hydroxylated m-HfO₂(-111) surface with terminal OH, bridging OH and H₂O coverages of 2.3, 2.3 and 2.3 nm⁻², surface O atom (bonded to H and Hf, and to Zn of the adsorbate; level with the adsorbate-free surface's top heavy atom) beside the adsorbed product of the step O-H* + ZnEt2 → O-ZnEt* + C2H6, coverage 0.76 × 10¹⁴ cm⁻² / r2SCAN on r2SCAN+rVV10 geometries (remark: the product may have lower forms) / Bader charge on O in the ground state -1.31 e / Bader charge of O with the core hole (hole charge included) -0.84 e